Calculated properties

r2SCAN predicts that an O atom (bonded to 3 In and 1 Ga; 3.07 Å from the defect) at an O vacancy holding one H (charge -1; as H on metal; the missing O was bonded to 2 In and 1 Ga; nearest metals In at 1.6 Å, Ga at 1.8 Å, In at 2.2 Å, In at 3.5 Å and In at 3.5 Å) in amorphous InGaO_x (In/Ga = 2/1) (remark: such values missed their lab check; a learned potential made the glass; it may ionize in a larger cell; metals trap two of the electrons, and in HSE06 such forms are almost never as stable as charge +1) has a ¹⁷O QCC (C_Q) of 2.04 MHz and an asymmetry ηQ of the quadrupole coupling tensor of 0.74. RPBE on rescaled r2SCAN geometries predicts that a self-supporting film (orientation (0001), thickness 2.94 nm) of Ta2N (P-3m1, trigonal) (18 atomic layers, both faces Ta-terminated and cut 1.26 Å above the next N layer, 300 K, current along [11-20]) (remark: not checked against measurements) has a ballistic conductance per unit width at E − EF = -0.2 eV of 22.2 G₀/nm, a ballistic conductance per unit width at E − EF = -0.1 eV of 19.7 G₀/nm, a ballistic conductance per unit width at E − EF = +0.1 eV of 21.5 G₀/nm and a ballistic conductance per unit width at E − EF = +0.2 eV of 22.4 G₀/nm. HSE06 predicts that a Si dangling bond (backed by three N) with P in place of the Si near the interface of SiO2 on Si3N4 (model 2) (2.3 Å into the amorphous Si3N4 from interface 1) (remark: one site in one model; its depth differs with its charge) has a total spin magnetisation in charge state -1 of 1 μB, a length of the shortest bond formed by the P atom, with N, charge state -1 of 1.696 Å, an IAO partial charge on P (charge state -1) of 0.66 e and a peak single-atom spin from Hirshfeld population analysis, on P, in the -1 charge state of 0.60 μB. r2SCAN+rVV10 predicts that the reaction N-H* + TiF4 → N-TiF3* + HF (first ligand exchange) on (0001)-oriented beta-Si3N4 with surface concentrations of 6.0 NH2/nm2 and 6.0 NH/nm2 (1.50 nm² cell) (remark: this method missed its lab check on barriers) has a barrier height ΔE‡ referenced to the adsorbed reactant state of 1.42 eV, an E(TS) − E(separated reactants) of 0.15 eV, a reverse barrier from the adsorbed products of 0.01 eV and an overall activation energy (maximum energy increase from any state to any later state, including desorption) of 1.70 eV. rev-vdW-DF2 gives SiH3SiH2SiH2 on Si-terminated tetragonal MoSi2(112) with 6.5 preadsorbed Br atoms per nm² (1.24 nm² cell) (remark: the surface itself rearranges; the layer rearranges into a higher form than its reference, and a lower one may exist; the layer has a lower arrangement that the search missed) a q_ads (Bader) of 0.14 e, an adsorption-induced work function change of -0.27 eV and an ω_max of the adsorbate (harmonic) of 2163 cm-1. optB88-vdW//rev-vdW-DF2 predicts that Rh(100) with adsorbed cyclo-CH(O)CHCHCHCH (remark: the same calculation in rev-vdW-DF2 missed its lab check) has a ΔEf (vs. H2O(g), CH4(g), H2(g)) of 4.20 eV. r2SCAN-D4/SMD//B3LYP-D4 predicts that the aqueous cleavage of the Si-Si bond of SiH(SiH3)F-SiH3 (a cluster model of silicon) by OH⁻ with N(CH3)4⁺ (3 further explicit waters, etchant at 1 mol/L, its parts already together, associative path) (remark: this method missed its lab check) has a ΔG‡(25 °C, largest rise from reactants or any earlier minimum) of 33.1 kJ mol⁻¹ and a log10 of the pseudo-first-order Eyring rate constant per bond in s⁻¹ at 25 °C and 1 mol/L preassociated etchant of 7.0. r2SCAN on HSE06 geometries gives N on O's site next to Ti on Mg's site in MgO (Fm-3m) (charge -1, spin 1, about C2 symmetry, nucleus: N with 5 Mg at 2.05 to 2.07 Å and 1 Ti at 2.08 Å, part of the defect, 2.08 Å from the atom with the most spin) (remark: in a test radical the isotropic part was over 25% off the all-electron value) a ¹⁴N Fermi contact hyperfine constant of -0.98 MHz and a ¹⁴N anisotropic hyperfine constant b (A∥ = a + 2b) of 0.94 MHz. HSE06-D3(BJ)//r2SCAN+rVV10 gives the reaction N-AlMeCl* + H → N-AlCl* + CH4 (ligand's removal by a hydrogen atom; following N-H* + AlMe2Cl → N-AlMeCl* + CH4; the grafted Al is bonded to one N and one NH2 of the surface) on (NH2 + H)/AlN(10-10) at a coverage of one NH2 on each surface Al and one H on each surface N (0.93 nm² cell) (remark: not checked against measurements) an E_ads before reaction (negative = bound) of -0.01 eV, a reaction energy from separated reactants to separated products of -1.17 eV, an energy of reaction with all products still adsorbed, relative to the isolated reactants of -1.36 eV and a gaseous product desorption energy of 0.18 eV. r2SCAN with HSE06 band edges predicts that Bi_{Si} in Si2CN4 (Aea2, orthorhombic) (remark: spin-orbit coupling matters here, and is left out; the carriers may be the host's own; a charge may not be stable; the host's gap may be too narrow; this method missed its lab check) has a (-/2-) charge transition level above the VBM of 5.12 eV and a (-/2-) charge transition level below the CBM of 0.65 eV. ωB97M-V//PBE0-D3(BJ) gives the gas-phase reaction ZnCl2(PH3) → ZnCl2 + PH3 (remark: not checked against measurements) a free energy change ΔG for the reaction at 298 K, 1 bar of 4 kJ mol⁻¹, a free energy change ΔG for the reaction at 500 K, 1 bar of -20 kJ mol⁻¹ and a free energy change ΔG for the reaction at 700 K, 1 bar of -43 kJ mol⁻¹. r2SCAN+rVV10 predicts that W(NtBu)2(NMe2)2 adsorbed on Si(100)-(2×1), with one NH2 and one H on each dimer, and every NH2 on the same side of the row (coverage 0.42 per nm², intact) has an adsorbate net charge from Bader analysis of 0.00 e and an adsorption-induced vacuum level shift of -0.09 eV. harmonic transition-state theory on optB88-vdW//rev-vdW-DF2 predicts that the reaction CH2C(O)CHCHCHCH* → CH2C(O)CHCHCHC* + H* on Pt(111) (remark: the same calculation in rev-vdW-DF2 missed its lab check on barriers) has a base-10 logarithm of the forward reaction rate constant in s⁻¹ at 200 °C of 4.6, a base-10 logarithm of the forward reaction rate constant in s⁻¹ at 300 °C of 6.1, a base-10 logarithm of the forward reaction rate constant in s⁻¹ at 400 °C of 7.2 and a log10 of the reverse reaction rate per site in s⁻¹ at unit coverages and 300 °C of 7.1. ωB97M-V/SMD//B3LYP-D4 gives OH⁻-mediated Si-Si bond rupture of Si(NH2)3-SiH3 in aqueous solution, a cluster model of SRN (silicon-rich nitride) (3 further explicit waters, etchant at 1 mol/L, associative path) (remark: this method missed its lab check) an Eel(reactant complex) − Eel(separated reactants) of -37.5 kJ mol⁻¹, an electronic energy of TS1 (Si–O bond formation) relative to the isolated reactants of -21.3 kJ mol⁻¹, a relative electronic energy of the first intermediate (adduct, separated reactants = 0) of -62.1 kJ mol⁻¹, an electronic energy at the second saddle point (breaking Si···Si bond) with the separated reactants taken as zero of -55.2 kJ mol⁻¹, an E_elec rel. to isolated reactants (2nd intermediate, bond broken, new group on centre) of -91.2 kJ mol⁻¹ and a ΔEel of the H-transfer transition state TS3 vs. separated reactants of -68.6 kJ mol⁻¹. PBEsol on r2SCAN geometries gives La diffusing by the vacancy mechanism in TiC (Fm-3m, cubic) (on Ti's site, paired with a vacancy of Ti) (remark: not checked against measurements) a vacancy–solute binding energy, positive for attraction of 3.43 eV. G₀W₀@r2SCAN + r2SCAN relaxation energies predicts that H_{i} in ordered Ga0.25Al0.75P (P-43m, cubic) (an ordered alloy) (remark: a lower state may be missing; not converged with the cell's size; not checked against measurements) has a (+/-) charge transition level above the VBM of 1.52 eV. DD-PBE0 on HSE06 geometries gives the B_{Si}–Cl_{C} complex in 4H-SiC (4H polytype, charge -1, spin 1/2, on the hexagonal site of C and the quasi-cubic site of Si, about C1 symmetry, nucleus: Cl with 2 Si at 2.14 to 2.44 Å and 1 B at 2.31 Å, part of the defect, 2.44 Å from the atom with the most spin) (remark: the isotropic part lacks core polarization) a ³⁵Cl isotropic hyperfine coupling constant of 42.1 MHz and an A_aniso(³⁵Cl) (A∥ = A_iso + 2A_aniso) of 2.87 MHz. rev-vdW-DF2 predicts that the decomposition of surface-bound CH3CH(CH3)OH to surface-bound CH3CH(CH2)OH and H on Mo(110) with 8.0 coadsorbed Cl atoms per nm² (1.12 nm² cell) (remark: the barrier may be too high, as the path starts above the reactants' lowest state; the layer rearranges into a higher form than its reference, and a lower one may exist) has a transition-state C–H bond length for the bond being broken of 1.56 Å, a magnitude of the TS imaginary frequency with the slab atoms held fixed of 915 cm-1, a net Bader charge on the adsorbate in the activated complex of -0.36 e and a ZPE difference between transition state and initial state of -0.17 eV. r2SCAN + Boltzmann transport gives Lu2Ni2In (Cmmm, orthorhombic) (with the a axis shorter than b) (remark: this method missed its lab check) an electrical resistivity due to phonon scattering at 295 K, current along a of 10.2 micro-ohm cm, a ρb(295 K), phonon-limited of 33.2 micro-ohm cm, a ρph along the c axis at 295 K of 12.3 micro-ohm cm and an orientationally averaged phonon-limited resistivity at 295 K of 14.3 micro-ohm cm. RPBE//rev-vdW-DF2 predicts that the cleavage of CH2NH2* into CH2NH* and H* on Al/Cu-terminated η2-CuAl(001) (setting with b shortest and a longest) (remark: not checked against measurements) has an energy change of the surface reaction, each species adsorbed on its own of 0.30 eV. r2SCAN-D4/SMD//B3LYP-D4 gives the aqueous reaction NH2OH + GeH(OH)(SiH3)2 → GeH(OH)(ONH2)(SiH3) + SiH4 (undissociated molecules at 1 mol/L in pure water, no explicit solvent) (remark: checked against only a few measurements) a free-energy change ΔG from reactants to products at 25 °C of -22.5 kJ mol⁻¹. TASK gives V_Ge near the HfO2/Ge(001) interface (0.5 Å into the Ge from interface 1, the upper (001) face of Ge against HfO2, at a site bonded to 2 Ge + 2 O) (remark: one site in one model; one charge is only metastable; includes a wider rearrangement of the stack; the same calculation in HSE06 missed its lab check) an ε(0/-1) − E_VBM, Ge of 0.84 eV. PBEsol predicts that Mg diffusion along the Σ3(112)[1-10] symmetric tilt GB in fcc Cu (remark: the same calculation in r2SCAN missed its lab check) has a solute segregation energy from the preferred site in bulk copper (negative for binding) of -0.32 eV. harmonic transition-state theory on rev-vdW-DF2 gives W(CH3)6* + H* -> W(CH3)5* + CH4* on W (110) (remark: this method missed its lab check on barriers; the path may rise further; a lower path, on which other bonds change too, may exist; only an estimate, as no saddle converged; further bonds break past the saddle) a lg(kf/s⁻¹) at 200 °C, site-normalised, unit coverages of 9.3, a lg(kf/s⁻¹) at 300 °C, site-normalised, unit coverages of 9.8, a lg(kf/s⁻¹) at 400 °C, site-normalised, unit coverages of 10.2 and a log10 of the reverse reaction rate per site in s⁻¹ at unit coverages and 300 °C of -20.8.